First-principles data

With DFT-r2SCAN, we obtain for Mn<sub>2</sub>BaP<sub>2</sub> in I4/mmm (T/K = 600) a wavenumber below which modes carry 50% of the heat in a polycrystal with 100 nm grains of 73 1/cm and a wavenumber below which modes carry 90% of the heat in a polycrystal with 100 nm grains of 167 1/cm.
Calculations on Ba2Ag2ThSe5 in C2/m (at 300 K) with r2SCAN+rVV10 yield a wavenumber below which modes carry 50% of the heat in a polycrystal with 100 nm grains of 33 1/cm and a wavenumber below which modes carry 90% of the heat in a polycrystal with 100 nm grains of 81 1/cm.
With DFT-r2SCAN, we obtain for Lu<sub>2</sub>BaO<sub>4</sub> in Fd-3m (T/K = 300) a wavenumber below which modes carry 50% of the heat in a polycrystal with 100 nm grains of 55 1/cm and a wavenumber below which modes carry 90% of the heat in a polycrystal with 100 nm grains of 149 1/cm.
Calculations on HoCsSiS<sub>4</sub> in P2<sub>1</sub>2<sub>1</sub>2<sub>1</sub> (T/K = 300) with r2SCAN+rVV10 yield a wavenumber below which modes carry 50% of the heat in a polycrystal with 100 nm grains of 44 1/cm and a wavenumber below which modes carry 90% of the heat in a polycrystal with 100 nm grains of 149 1/cm.
With DFT-r2SCAN, we obtain for AgBS<sub>2</sub> in I-42d (T/K = 300) a wavenumber below which modes carry 50% of the heat in a polycrystal with 100 nm grains of 63 1/cm and a wavenumber below which modes carry 90% of the heat in a polycrystal with 100 nm grains of 329 1/cm.
Calculations on Hf2N2S in Immm (at 600 K) with DFT-r2SCAN yield a wavenumber below which modes carry 50% of the heat in a polycrystal with 100 nm grains of 106 1/cm and a wavenumber below which modes carry 90% of the heat in a polycrystal with 100 nm grains of 526 1/cm.
With DFT-r2SCAN, we obtain for K2Zn3(SeO3)4 in C2/c (at 300 K) a wavenumber below which modes carry 50% of the heat in a polycrystal with 100 nm grains of 32 1/cm and a wavenumber below which modes carry 90% of the heat in a polycrystal with 100 nm grains of 108 1/cm.
With r2SCAN+rVV10, we obtain for Rb2MoS4 in Pnma (at 300 K) a wavenumber below which modes carry 50% of the heat in a polycrystal with 100 nm grains of 30 1/cm and a wavenumber below which modes carry 90% of the heat in a polycrystal with 100 nm grains of 65 1/cm.
With DFT-r2SCAN, we obtain for LaZnPO in R-3m (at 300 K) a wavenumber below which modes carry 50% of the heat in a polycrystal with 100 nm grains of 78 1/cm and a wavenumber below which modes carry 90% of the heat in a polycrystal with 100 nm grains of 137 1/cm.
With r2SCAN+rVV10, we obtain for Zn3MnTe4 in P-43m (at 600 K) a wavenumber below which modes carry 50% of the heat in a polycrystal with 100 nm grains of 41 1/cm and a wavenumber below which modes carry 90% of the heat in a polycrystal with 100 nm grains of 92 1/cm.
With DFT-r2SCAN, we obtain for Cr<sub>5</sub>RbS<sub>8</sub> in C2/m (T/K = 600) a wavenumber below which modes carry 50% of the heat in a polycrystal with 100 nm grains of 115 1/cm and a wavenumber below which modes carry 90% of the heat in a polycrystal with 100 nm grains of 214 1/cm.
Calculations on half-Heusler SnAuEr in F-43m (T/K = 600) with DFT-r2SCAN yield a wavenumber below which modes carry 50% of the heat in a polycrystal with 100 nm grains of 57 1/cm and a wavenumber below which modes carry 90% of the heat in a polycrystal with 100 nm grains of 121 1/cm.
With DFT-r2SCAN, we obtain for ordered PbZr<sub>0.2</sub>Ti<sub>0.8</sub>O<sub>3</sub> in Cmm2 (T/K = 300) a wavenumber below which modes carry 50% of the heat in a polycrystal with 100 nm grains of 64 1/cm and a wavenumber below which modes carry 90% of the heat in a polycrystal with 100 nm grains of 421 1/cm.
Calculations on zincblende cobaltous oxide in F-43m (T/K = 300) with r2SCAN+U yield a wavenumber below which modes carry 50% of the heat in a polycrystal with 100 nm grains of 113 1/cm and a wavenumber below which modes carry 90% of the heat in a polycrystal with 100 nm grains of 180 1/cm.
With DFT-r2SCAN, we obtain for holmium orthoaluminate perovskite (T/K = 300) a wavenumber below which modes carry 50% of the heat in a polycrystal with 100 nm grains of 86 1/cm and a wavenumber below which modes carry 90% of the heat in a polycrystal with 100 nm grains of 419 1/cm.
With DFT-r2SCAN, we obtain for monoclinic CaSi<sub>2</sub>O<sub>5</sub> (T/K = 600) a wavenumber below which modes carry 50% of the heat in a polycrystal with 100 nm grains of 141 1/cm and a wavenumber below which modes carry 90% of the heat in a polycrystal with 100 nm grains of 535 1/cm.
Calculations on monoclinic CsCrV$_{2}$O$_{7}$ in P2/c, no. 13 (300 K) with r2SCAN+U yield a wavenumber below which modes carry 50% of the heat in a polycrystal with 100 nm grains of 88 1/cm and a wavenumber below which modes carry 90% of the heat in a polycrystal with 100 nm grains of 330 1/cm.
Calculations on barium manganese tantalate in P-3m1 (T/K = 300) with r2SCAN+U yield a wavenumber below which modes carry 50% of the heat in a polycrystal with 100 nm grains of 91 1/cm and a wavenumber below which modes carry 90% of the heat in a polycrystal with 100 nm grains of 329 1/cm.
With DFT-r2SCAN, we obtain for OsNaO<sub>3</sub> in Pnma (T/K = 300) a wavenumber below which modes carry 50% of the heat in a polycrystal with 100 nm grains of 99 1/cm and a wavenumber below which modes carry 90% of the heat in a polycrystal with 100 nm grains of 256 1/cm.
Calculations on Al4GeO8 in C2/m (at 300 K) with DFT-r2SCAN yield a wavenumber below which modes carry 50% of the heat in a polycrystal with 100 nm grains of 191 1/cm and a wavenumber below which modes carry 90% of the heat in a polycrystal with 100 nm grains of 375 1/cm.
With r2SCAN+rVV10, we obtain for CsLaZnTe3 in Cmcm (at 300 K) a wavenumber below which modes carry 50% of the heat in a polycrystal with 100 nm grains of 33 1/cm and a wavenumber below which modes carry 90% of the heat in a polycrystal with 100 nm grains of 108 1/cm.
Calculations on NaScGe2O6 pyroxene (at 300 kelvin) with DFT-r2SCAN yield a wavenumber below which modes carry 50% of the heat in a polycrystal with 100 nm grains of 78 1/cm and a wavenumber below which modes carry 90% of the heat in a polycrystal with 100 nm grains of 311 1/cm.
With DFT-r2SCAN, we obtain for warwickite-type MgScO<sub>4</sub>B (T/K = 300) a wavenumber below which modes carry 50% of the heat in a polycrystal with 100 nm grains of 143 1/cm and a wavenumber below which modes carry 90% of the heat in a polycrystal with 100 nm grains of 310 1/cm.
With DFT-r2SCAN, we obtain for Ca4BiPO in I4mm (at 300 K) a wavenumber below which modes carry 50% of the heat in a polycrystal with 100 nm grains of 56 1/cm and a wavenumber below which modes carry 90% of the heat in a polycrystal with 100 nm grains of 288 1/cm.
Calculations on ZrAsO<sub>4</sub> in Cm (T/K = 600) with DFT-r2SCAN yield a wavenumber below which modes carry 50% of the heat in a polycrystal with 100 nm grains of 69 1/cm and a wavenumber below which modes carry 90% of the heat in a polycrystal with 100 nm grains of 304 1/cm.
With DFT-r2SCAN, we obtain for AlYBa<sub>2</sub>O<sub>5</sub> in P2<sub>1</sub>/c (T/K = 300) a wavenumber below which modes carry 50% of the heat in a polycrystal with 100 nm grains of 51 1/cm and a wavenumber below which modes carry 90% of the heat in a polycrystal with 100 nm grains of 325 1/cm.
Calculations on V<sub>2</sub>Mn<sub>2</sub>BaO<sub>8</sub> in I4<sub>1</sub>/acd (T/K = 600) with r2SCAN+U yield a wavenumber below which modes carry 50% of the heat in a polycrystal with 100 nm grains of 54 1/cm and a wavenumber below which modes carry 90% of the heat in a polycrystal with 100 nm grains of 268 1/cm.
With DFT-r2SCAN, we obtain for TaCu<sub>3</sub>TeSe<sub>2</sub>S in Cm (T/K = 600) a wavenumber below which modes carry 50% of the heat in a polycrystal with 100 nm grains of 39 1/cm and a wavenumber below which modes carry 90% of the heat in a polycrystal with 100 nm grains of 66 1/cm.
Calculations on MgAl2Te4 in I-42m (at 600 K) with r2SCAN+rVV10 yield a wavenumber below which modes carry 50% of the heat in a polycrystal with 100 nm grains of 50 1/cm and a wavenumber below which modes carry 90% of the heat in a polycrystal with 100 nm grains of 87 1/cm.
Calculations on silver(I) tellurate in C2/m (T/K = 300) with DFT-r2SCAN yield a wavenumber below which modes carry 50% of the heat in a polycrystal with 100 nm grains of 105 1/cm and a wavenumber below which modes carry 90% of the heat in a polycrystal with 100 nm grains of 305 1/cm.
Calculations on Bi<sub>2</sub>CaSr<sub>2</sub> in P-3m1 (T/K = 300) with r2SCAN+rVV10 yield a wavenumber below which modes carry 50% of the heat in a polycrystal with 100 nm grains of 38 1/cm and a wavenumber below which modes carry 90% of the heat in a polycrystal with 100 nm grains of 126 1/cm.
With r2SCAN+U, we obtain for AlVW2O8 in P2/c (at 600 K) a wavenumber below which modes carry 50% of the heat in a polycrystal with 100 nm grains of 83 1/cm and a wavenumber below which modes carry 90% of the heat in a polycrystal with 100 nm grains of 291 1/cm.